First-principles data

compound, symmetry, system, functional, remark, result
PtSc6Se5, "C2/m, No. 12", "Vac_Se[0] (site 3 of 3), 36-atom cell, from the pure elements", MACE-MPA-0 (machine-learned potential), -, formation energy 3.83 eV
Ag2Al2Ba2Ga3Sn, "C2, No. 5", -, r²SCAN, -, ΔHf -0.40 eV/atom
AlMg3Pt2Y3, "P31m, No. 157", "Vac_Pt[0], 54-atom cell, from the pure elements", rSCAN, doubtful: it includes the strain energy of another functional's geometry, formation energy 3.10 eV
LaPtCu4, F-43m, "neutral Pt vacancy, 24-atom cell", r²SCAN, -, DOS near EF (about ±0.4 eV) 0.467 states/eV per atom